1. In vacancy with added H near the amorphous Al2O3/amorphous In3GaZn2O8 interface, at a depth of 2.3 Å in amorphous In3GaZn2O8 from interface 1: r2SCAN meta-GGA (remark: one site in one model; the glass itself may hold the carrier; the defect moves or rebonds away from this site; includes a wider rearrangement of the stack; the same calculation in HSE06 missed its lab check) ε(0/-2) − E_VBM, a-In3GaZn2O8 0.88 eV
2. substitutional magnesium (Mg_In) with additional hydrogen near the a-HfO2/a-In3GaZn2O8 heterointerface, at a depth of 3.2 Å in amorphous In3GaZn2O8 from interface 1: r2SCAN meta-GGA (remark: one site in one model; one charge is only metastable; the glass itself may hold the carrier; the same calculation in HSE06 missed its lab check) ε(+2/0) − E_VBM, a-In3GaZn2O8 -0.12 eV